orthorhombic Nb₂O₅ (space group Pmm2), under biaxial strain of -0.5% in the (010) plane; DFT-LDA; electron effective mass 0.53 electron masses; vs measured: unstrained Nb2O5 (phase not stated): electron mass 3 m_e (density-of-states)
rhombohedral AgCu₂Sn (space group R3̄m); LDA (VWN); density of states within about 0.2 eV of the Fermi level 0.237 states/eV per atom
orthorhombic HfV₃Si₈ (space group Amm2); DFT (PBEsol); density 5.638 g/cm³; mean distance to the nearest neighbour 2.465 Å; lattice constant a 7.159 Å; lattice constant b 3.476 Å; lattice constant c 13.16 Å; mean distance from the V site to its 10 nearest neighbours 2.597 Å
monoclinic CoNiCu (space group C2), under biaxial strain of -4.5% in the (010) plane; DFT (PBE); calculated band gap 0.0 eV